Task: estimate the r²SCAN result for the P-doped Σ9 (221)[1-10] symmetric tilt grain boundary in fcc Cu (Cu-site substitution, solute areal density 5.21 nm⁻²).
Answer: minimum P–Cu separation 2.29 Å, d_min(P-P) 2.53 Å, phosphorus solute charge by Bader partitioning -0.48 e and solute-induced expansion normal to the boundary (relative to the clean boundary) -0.05 Å